Computed values

According to r²SCAN ΔSCF on r²SCAN+rVV10 geometries, a Zr atom (bonded to 4 I, and to 3 O of the surface) of intact adsorbed ZrI4 on α-Al2O3 (0001) (hydroxylated, bridging OH: 15.3 nm⁻²) (θ = 0.73 nm⁻²) (remark: not checked against measurements; less sure for a transition metal in a compound) has a shift in Zr 3d5/2 core ionisation energy relative to zirconium attached to 4 I in ZrI4 gas of -1.96 eV, a ΔBE_initial(Zr 3d5/2) vs. Zr bonded to 4 I in ZrI4(g) of -1.18 eV and a Zr 3d5/2 final-state shift (screening part only) vs. Zr bonded to 4 I in ZrI4(g) of -0.78 eV.